{"compound": "unsupported (111) nanosheet comprising 3 cationic layers of orthorhombic Pca21-Hf0.5Zr0.5O2", "system": "polarization along c, alternating Hf and Zr planes, 4 O per 45 Å² cell on each surface replaced by 2 F each", "method": "r2SCAN+rVV10", "remark": "not checked against measurements; it may have no barrier to the lower form; only metastable", "expansion (+) or contraction (−) of the 1–2 cation layer spacing relative to bulk (numbering starts at the face the polarization points toward) [%]": 5.2, "expansion (+) or contraction (−) of the 2–3 cation layer spacing relative to bulk (numbering starts at the face the polarization points toward) [%]": 6.1}
{"compound": "a free-standing (011) film of 8 cation layers cut from polar orthorhombic (Pca21) HfO2", "system": "polar axis c, with 3 × (O replaced by 2 F) on each face per 37 Å² cell", "method": "r2SCAN+rVV10", "remark": "not checked against measurements", "expansion (+) or contraction (−) of the 1–2 cation layer spacing relative to bulk (numbering starts at the face the polarization points toward) [%]": 0.9, "expansion (+) or contraction (−) of the 2–3 cation layer spacing relative to bulk (numbering starts at the face the polarization points toward) [%]": 6.6, "expansion (+) or contraction (−) of the 3–4 cation layer spacing relative to bulk (numbering starts at the face the polarization points toward) [%]": -3.8, "expansion (+) or contraction (−) of the 4–5 cation layer spacing relative to bulk (numbering starts at the face the polarization points toward) [%]": 7.7, "expansion (+) or contraction (−) of the 5–6 cation layer spacing relative to bulk (numbering starts at the face the polarization points toward) [%]": -6.8, "expansion (+) or contraction (−) of the 6–7 cation layer spacing relative to bulk (numbering starts at the face the polarization points toward) [%]": 12.0}
{"compound": "unsupported (110) nanosheet comprising 8 cationic layers of orthorhombic Pca21-ZrO2", "system": "polar c axis, 1 O replaced with Cl (2 Cl per O) on each face of a 37 Å² surface cell", "method": "r2SCAN+rVV10", "remark": "not checked against measurements", "surface relaxation of the metal-layer spacing d_1,2 compared with the bulk crystal (first layer outermost, mean of both surfaces) [%]": -4.1, "surface relaxation of the metal-layer spacing d_2,3 compared with the bulk crystal (first layer outermost, mean of both surfaces) [%]": 1.4, "surface relaxation of the metal-layer spacing d_3,4 compared with the bulk crystal (first layer outermost, mean of both surfaces) [%]": 0.2, "surface relaxation of the metal-layer spacing d_4,5 compared with the bulk crystal (first layer outermost, mean of both surfaces) [%]": 0.0}
{"compound": "isolated GaN(100) slab of 6 cation planes built from the B1 (Fm-3m) phase", "system": "uncovered surfaces", "method": "r2SCAN+rVV10", "remark": "this method missed its lab check", "surface relaxation of the metal-layer spacing d_1,2 compared with the bulk crystal (first layer outermost, mean of both surfaces) [%]": -2.6, "surface relaxation of the metal-layer spacing d_2,3 compared with the bulk crystal (first layer outermost, mean of both surfaces) [%]": 0.4, "surface relaxation of the metal-layer spacing d_3,4 compared with the bulk crystal (first layer outermost, mean of both surfaces) [%]": -0.4}
{"compound": "(0001) slab in vacuum with 3 cation layers cleaved from bulk wurtzite ZnO (space group P6_3mc)", "system": "(2×2) surface cell, OH⁻ on the positive face and H⁺ on the negative face, 2 of each added per 36 Å²", "method": "r2SCAN+rVV10", "remark": "not checked against measurements", "expansion (+) or contraction (−) of the 1–2 cation layer spacing relative to bulk (numbering starts at the face the polarization points toward) [%]": 0.8, "expansion (+) or contraction (−) of the 2–3 cation layer spacing relative to bulk (numbering starts at the face the polarization points toward) [%]": 0.3}
{"compound": "a free-standing (101) film of 4 cation layers cut from anatase (I41/amd) TiO2", "system": "2×1 cell, with 4 HF taken up on each face per 39 Å² cell", "method": "r2SCAN+rVV10", "remark": "not checked against measurements; some molecules are loosely bound and turn easily; sensitive to the arrangement of H", "relative change in interlayer spacing from the bulk value for cation layers 1 and 2 (layer 1 at the face with the higher vacuum level) [%]": 0.3, "relative change in interlayer spacing from the bulk value for cation layers 2 and 3 (layer 1 at the face with the higher vacuum level) [%]": 0.2, "relative change in interlayer spacing from the bulk value for cation layers 3 and 4 (layer 1 at the face with the higher vacuum level) [%]": 0.3}